## hydrogen interstitial (H_i) in a-In-Ga-Zn-O with In:Ga:Zn = 3:1:1, EF at the CBM, referenced to ½H2
HISS results
remark: a learned potential made the glass; not checked against measurements; some of its traps are shallow in r2SCAN, and may ionise in a larger cell
standard deviation of the defect formation energy across sites (q = -1): 0.34 eV